Computed values

O(2×2)/Ru(0001) surface with hcp-site O at 1/4 ML coverage, C atom (in CH3ClSi; bonded to 3 H and Si) of reacted SiMeCl3 (split into CH3ClSi (on O and Ru) and 2 × Cl (on Ru)), θ = 0.99 nm⁻² by r2SCAN+rVV10 (remark: other products may be lower) → internuclear distance of the carbon-hydrogen bond 1.09 Å, internuclear distance of the carbon-silicon bond 1.85 Å, Δz above the uppermost heavy atom of the adsorbate-free surface 2.5 Å
4H-SiC(11-20) with 1.9 I per nm² adsorbed onto the initially bare surface, 1.07 nm² slab cell by r2SCAN+rVV10 → ⟨q_Bader⟩, added I, CN_Si = 1 -0.59 e, d(I-Si), mean for added I bonded to 1 Si 2.480 Å
Si0.5Ge0.5(100), with OH on each dimer's Si and H on its Ge, on alternate sides of the row, etch step (*Ge)2(*GeH)Si(OH) + HBr(g) → (*Ge)(*GeH)SiBr(OH) + *GeH (HBr breaking the Si-Ge back bond), at the Si that starts bonded to O at 1.66, Ge at 2.39, Ge at 2.39 and Ge at 2.46 Å, whose 2.39 Å bond breaks, 1.22 nm² cell by RPBE//r2SCAN+rVV10 (remark: not checked against measurements; one random arrangement of the alloy) → reactant adsorption energy (negative if bound) -0.10 eV, product energy relative to the separated reactants 0.38 eV, net energy change from non-interacting reactants to product at the preferred site among those tested 0.04 eV
180° polarization domain wall on the (010) plane of orthorhombic Hf0.833Y0.083Nb0.083O2 (space group No. 29, Pca2_1), tetragonal distortion pattern preserved across the wall, polar layers aligned, single random configuration of 216 sites by HSE06 on r2SCAN+rVV10 geometries (remark: not checked against measurements; a lower form on the path isn't counted) → domain wall energy 302 mJ/m²
cleavage of the Zr–O bond of the zirconium silicate cluster model Zr(OSiH3)2(OH)-OSiH3 by HF2⁻ in water, pathway with the entering group first bound to the metal, at 1 M etchant with 3 more explicit waters by PBE0-D3(BJ)/SMD//B3LYP-D4 (remark: this method missed its lab check; another path, with a much lower barrier, may be taken instead; the metal has fewer neighbors than in many solids, so may react far more easily than its film; the metal may hold too few waters; ωB97M-V's barriers on metals are below measured ones; forms with a further bridge, which can be much lower, were left out) → Gibbs free energy barrier at 25 °C (largest rise from the reactants or any preceding minimum) 56.0 kJ/mol, log10 of the reaction rate per bond in 1/s from the Eyring equation at 25 °C with 1 M etchant 3.0
gas-phase dissociative ionization e⁻ + SbMe2(OSiMe3) → SbMe2⁺ + OSiMe3 + 2 e⁻ by ωB97M-V//ωB97X-D3(BJ) (remark: not checked against measurements) → 0 K thermochemical limit for the reaction 11.17 eV
elementary step N2H4(ad) → NH2NH(ad) + H(ad) on acac-modified Mo(321) (ligand density 1.8 nm⁻²), 1.67 nm² cell, acac: acetylacetonate by r2SCAN+rVV10//rev-vdW-DF2 (remark: not checked against measurements; the layer has a lower arrangement that the search missed) → reaction energy E_rxn, non-interacting separate adsorbates -1.44 eV
aqueous-phase hydrolysis of the Al-P linkage by H3O⁺ in the Al(OH)2(H2O)-PH2 cluster representing AlP, 3 extra explicit H2O, [etchant] = 1 M, hydrolysis pathway by r2SCAN-D4/SMD//B3LYP-D4 (remark: this method missed its lab check; the change with temperature is unreliable; the metal has fewer neighbors than in many solids, so may react far more easily than its film; the metal may hold too few waters; ωB97M-V's barriers on metals are below measured ones) → log10 of the reaction rate per bond in 1/s from the Eyring equation at 80 °C with 1 M etchant 8.6, log10 of the reaction rate per bond in 1/s from the Eyring equation at 160 °C with 1 M etchant 8.2
aqueous acid–base equilibrium [Sn(C6H6O7)(H2O)2] ⇌ [Sn(C6H5O7)(H2O)]⁻ + H⁺ + H2O, ligand, in any protonation state: citrate by r2SCAN-D4/SMD//B3LYP-D4 with 12 explicit outer waters (remark: the same calculation in ωB97M-V/SMD missed its lab check; the method's mean absolute error on like measurements is 2.6 log units) → −log Ka at 25 °C 1.4
trigonal LiNbO3, substitutional Ir impurity at the Nb site (Ir(Nb)) by DD-RSH-CAM → nearest-neighbor Ir-O distance (charge state +3) 1.81 Å, distance of the Ir atom from the lattice site, charge +3 0.32 Å, nearest-neighbor Ir-O distance (charge state +2) 1.80 Å, distance of the Ir atom from the lattice site, charge +2 0.22 Å, nearest-neighbor Ir-O distance (charge state +1) 1.82 Å, distance of the Ir atom from the lattice site, charge +1 0.11 Å
non-crystalline In-Zn oxide of metal composition In:Zn = 2:1, In atom (bonded to 5 O at 2.10 to 2.18 Å), defect-free quenched configuration #4 by DFT (r2SCAN) (remark: such values missed their lab check, which had only other elements; a learned potential made the glass) → quadrupole coupling constant C_Q of ¹¹⁵In -139 MHz, ηQ 0.29
TaP (I41md), free-standing 1.83 nm thick (100) film, 11-layer slab by RPBE on rescaled r2SCAN geometries (remark: not checked against measurements) → excess energy with respect to bulk at 0 K 0.278 eV per atom, effective surface energy γ_eff at 0 K (excess energy per nominal area) 2.55 J m⁻²
a-InGaZnO (In:Ga:Zn = 3:1:1), O atom (bonded to 2 In and 1 Zn at 1.89 to 2.12 Å), defect-free quenched configuration #5 by DFT (r2SCAN) (remark: such values missed their lab check; a learned potential made the glass; the sign means little, as η is near 1) → ¹⁷O QCC (C_Q) -5.18 MHz, ηQ 0.96
Hf0.75Zr0.25O2:Ba (Pca2₁, 6.25% cation-site substitution, 3.12% of O sites vacant for charge balance), stress-free, one Hf23Zr7Ba2O62 SQS, homogeneous ferroelectric reversal, oxygen shifting across the cation planes via the Pbcm phase by HSE06 on r2SCAN+rVV10 geometries (remark: not checked against measurements) → barrier height for polarization switching 152.3 meV per formula unit
protolysis transition state (IrF6 + CH3C(O)OH → Ir(CH3C(O)O)F5 + HF, gas phase), 2S+1 = 4 by ωB97X-D3(BJ) → unsigned imaginary frequency νi 152 cm^-1, overall charge on the first reactant's atoms by Hirshfeld (stockholder) partitioning -0.37 e, integrated spin density on the atoms of reactant 1 1.99
bare Nb(110) surface, etch step CHF3(g) → CHF (on 4 Nb) + 2 F (each on 3 Nb) (CHF3 breaking its C-F bond), 1.23 nm² slab cell by transition-state theory on RPBE//r2SCAN+rVV10 (remark: not checked against measurements) → common logarithm of the reaction frequency per free site in s⁻¹ at 25 °C, gas supplied at 1 Torr -14.9, common logarithm of the reaction frequency per free site in s⁻¹ at 250 °C, gas supplied at 1 Torr -7.3, common logarithm of the reaction frequency per free site in s⁻¹ at 600 °C, gas supplied at 1 Torr -2.9